First-principles data

Calculations on rhombohedral Li₄Sn₂Si₃O₁₂ (space group R3̄c, no. 167) with r2SCAN yield a net magnetic moment μ of 0.00 μ_B/atom.

With r2SCAN, we obtain for HfZr2O (space group C2/c) a net magnetic moment μ of 0.00 μ_B/atom.

With r2SCAN, we obtain for MgNbPt2 (space group P4/mmm) a net magnetic moment μ of 0.00 μ_B/atom.

Calculations on tetragonal KIn₂Bi₃ (space group P4̄2₁m, no. 113) with r²SCAN+rVV10 yield a net magnetic moment μ of 0.00 μ_B/atom.

Calculations on Y3C (space group Immm) with r²SCAN+rVV10 yield a net magnetic moment μ of 0.00 μ_B/atom.

Calculations on cubic Sc₆Mg₂O (space group Fm3̄m, no. 225) with r2SCAN (remark: the magnetic order is undecided) yield a net magnetic moment μ of 0.12 μ_B/atom.

With r2SCAN, we obtain for orthorhombic Pd₂Se (space group Pnma, no. 62) a net magnetic moment μ of 0.00 μ_B/atom.

With r2SCAN, we obtain for monoclinic Sc₃IrO₇ (space group Pm, no. 6) a net magnetic moment μ of 0.00 μ_B/atom.

Calculations on Ba2InSbSe5 (space group Cmc21) with r²SCANh yield a net magnetic moment μ of 0.00 μ_B/atom.

With r²SCAN+U, we obtain for Bi7Cu16HfO32 (space group C2) (remark: the magnetic order is undecided) a net magnetic moment μ of 0.09 μ_B/atom.

With r2SCAN, we obtain for cubic Li₃Tl (space group Fm3̄m, no. 225) a net magnetic moment μ of 0.00 μ_B/atom.

With r2SCAN, we obtain for Sr3LaZnRuO8 (space group Amm2) a net magnetic moment μ of 0.00 μ_B/atom.

Calculations on tetragonal RbNdTe₄ (space group P4/nbm, no. 125) with HSE06+D3 (remark: 4f moments left out) yield a net magnetic moment μ of 0.00 μ_B/atom.

With r²SCAN+rVV10, we obtain for tetragonal dimolybdenum nitride a net magnetic moment μ of 0.00 μ_B/atom.

With r2SCAN, we obtain for ZnAlPS (space group R3m) a net magnetic moment μ of 0.00 μ_B/atom.

Calculations on monoclinic CsBi₅Te₈ (space group C2/m, no. 12) with r²SCAN+rVV10 yield a net magnetic moment μ of 0.00 μ_B/atom.